First-principles data

r2SCAN run on YIn₂Hf₃C₅N (space group P1) finished: calculated E_g = 0.0 eV
DD-r2SCANH run on GaAlSe2 (space group P-6m2), -3% biaxial strain in the (0001) plane, other dimensions held finished: calculated E_g = 2.3 eV
HSE06 run on Sr2Zn4Ga3Sn (space group P-4m2), at 6 GPa finished: calculated E_g = 0.0 eV
SOGGA run on LaLu2Co2B2O3 (space group I4/mmm) finished: calculated E_g = 0.0 eV